Computed values

crystal; symmetry; case; theory; remark; result
orthorhombic In3Al2N5; No. 44; neutral indium vacancy (VIn) (site 2 of 2), cell size N_atoms = 30; DFT (PBEsol); -; "cell spin magnetic moment 3 μ_B; largest atomic spin magnetic moment 0.550 μ_B"
rhombohedral LiSbF6; No. 148; mercury at the lithium position (HgLi), 1 out of 4; DFT (r2SCAN); doubtful; a-axis lattice constant 5.216 Å
rhombohedral Cs4ZnAs2; No. 166; -; DFT (PBEsol); -; "hole eff. mass (directional harmonic avg.) 1.056 m₀; modulus of rigidity (Hill average) 6.04 GPa; VRH Young's modulus 15.74 GPa; c11 22.68 GPa; c12 9.50 GPa"
In2Al2AsSb3; Cm; neutral As-on-Al antisite (site 2 of 4), 48-atom cell; r2SCAN+rVV10; doubtful; "cell spin magnetic moment 0.222 μ_B; largest atomic spin magnetic moment 0.025 μ_B"
D024 TiPt3; -; hafnium at the titanium position (HfTi) (site 2 of 2), 1 out of 8; hybrid DFT (HSE06); -; density of states within about 0.4 eV of the Fermi energy 0.223 states/eV per atom
(10-10)-oriented hexagonal Ba2Cu6P3 surface; No. 189; 13.3 Å slab; BEEF-vdW; doubtful: it includes the strain energy of another functional's geometry; surface energy σ 0.6 J/m²
cubic Ba2HfMoO6; No. 225; potassium at the barium position (KBa), 1 out of 8; mBEEF; -; "density of states within about 0.4 eV of the Fermi energy 0.281 states/eV per atom; spin polarization P close to the Fermi level 99.09 %; cell spin magnetic moment 7 μ_B; largest atomic spin magnetic moment 1.467 μ_B"
tetragonal La2PdCu3As4; No. 115; neutral antisite copper on the lanthanum sublattice (CuLa), cell size N_atoms = 30; HISS; -; density of states within about 0.4 eV of the Fermi energy 0.267 states/eV per atom